Cs2PbPdCl6 (Fm-3m, No. 225), neutral Pb-on-Pd antisite, 40-atom cell, chemical potentials of the pure elements by SevenNet-0 (machine-learned potential) -> defect formation energy -2.2 eV
ScHf2NbCo8 (R3m, No. 160), Pd incorporated on the Co sublattice (site 2 of 4), site fraction 1/24 by DFT (r2SCAN) -> lattice constant a 4.789 Å, lattice constant c 23.64 Å, mean distance from the doped site to its 6 nearest neighbours 2.510 Å, change in volume per atom 1.319 %